Simulation summary

When C₂₀H₂₈CoN₄O₁₂ in P-1, no. 2 is calculated with DFT-HSE06, the calculated Eg (direct) is 3.81 eV.